First-principles data

crystal, space group, case, theory, remark, result
wurtzite AlN, P63mc, "P on Al's site, net spin 0 μB at charge +2 and 1 μB at charge +1", r²SCAN, one charge is never the lowest (negative U); this method missed its lab check, E(+2/+1) - E_VBM 4.05 eV; E_CBM - E(+2/+1) 0.85 eV
cubic Ga7AlAs8, "F-43m, cubic", "Sb_{Ga}, chemically ordered alloy, 4a site, 4 As neighbors, mean bond length 2.46 Å", HSE, "spin-orbit coupling matters here, and is left out", E(+2/+1) - E_VBM 0.85 eV; E_CBM - E(+2/+1) 0.64 eV; E(+1/0) - E_VBM 1.21 eV; E_CBM - E(+1/0) 0.27 eV